DFT results

r2SCAN gives a neutral vacant Zr site (Va_Zr) in CdZrF6 (space group No. 225) (32-atom cell, μ_i = μ_i(pure element)) a formation energy E_f of 24.80 eV.